At the transition-state theory on rev-vdW-DF2//r2SCAN+rVV10 level, the reaction O-H* + Ru(tmm)(CO)3 → O-Ru(CO)3(tmm·H)* (Ru(tmm)(CO)3 = tricarbonyl(trimethylenemethane)ruthenium) at a full inhibitor layer of pivalic acid (bound by tBuCOOH + OH* → C5H9O2* + H2O; 2.8 per nm²) on amorphous SiO2 with 4.1 OH per nm² (1.45 nm² cell, gas at 10 Pa) (remark: not checked against measurements; one patch of a glass that a learned potential made; the slab has a lower form; with estimated vibrations) shows a base-10 logarithm of the unimolecular rate constant from the adsorbed state in s⁻¹ at 250 °C of -9.6.